DFT results

RhAsS (space group #31); QSGW; smallest direct gap from quasiparticle self-consistent GW 1.56 eV
CsK2Zn3As3 (space group P63/mcm), element: K; harmonic phonons (PBEsol, with r2SCAN's Born charges); single-axis r.m.s. vibration amplitude of potassium at 0 K calculated with the PBEsol functional 0.0691 Å; single-axis r.m.s. vibration amplitude of potassium at 298 K calculated with the PBEsol functional 0.157 Å